Computed values

crystal, symmetry, system, method, result
Ca2AuP, R3m, -, HSE06, bulk modulus 37 GPa
calcium dihydride (CaH2), P42/mnm, -, r²SCAN+D3(BJ), onset of strong absorption (10 per μm) 4.312 eV; reflectance at 589 nm 9.111 %; refractive index at 589 nm 1.865; extinction coefficient at 589 nm 0.000; refractive index at 193 nm 1.801; extinction coefficient at 193 nm 0.472
TaNb2Mo2W6, Cm, "-3% biaxial strain in the (100) plane, other dimensions held", r2SCAN, "density of states within about 0.4 eV of the Fermi level 0.404 states/eV per atom; energy relative to the unstrained cell 62.26 meV/atom; mean in-plane stress, positive in tension -21.85 GPa"
Y6ScAlN8, P2/m, -, SOGGA11-X, theoretical smallest direct gap 2.885 eV; median energy of the optical transitions 8.525 eV